Calculated properties

Within PBEsol, In₂GeSiO₇ in Cm (-3% uniaxial strain along [100]) is found to have a calculated electronic band gap of 2.5 eV.
Within HSE06, ordered InSe₀.₅S₀.₅ in P6̄m2 is found to have a calculated electronic band gap of 1.0 eV.
Within LDA, PbSi5 in P3m1 (+2.4% uniaxial strain along [0001], other dimensions held) is found to have a calculated electronic band gap of 0.0 eV.
Within GW (G₀W₀@PBE), Zn₃SeTe₂ in P3m1 is found to have a calculated electronic band gap of 1.0 eV.
Within HSE06@PBE, Cs₂LiIrC₆N₆ in Fm3̄m (+3.6% biaxial strain in the (001) plane, other dimensions held) is found to have a calculated electronic band gap of 6.5 eV.
Within PBEsol, NiCu in P6̄m2 (on the lattice of NiPt) is found to have a calculated electronic band gap of 0.0 eV.
Within PBE, Si₃CGe₂ in Imm2 (+4.5% biaxial strain in the (001) plane) is found to have a calculated electronic band gap of 0.0 eV.
Ge₅Si in Imm2 (-2% uniaxial strain along [100]) was studied in GW (G₀W₀@PBEsol), where its calculated electronic band gap equals 0.7 eV.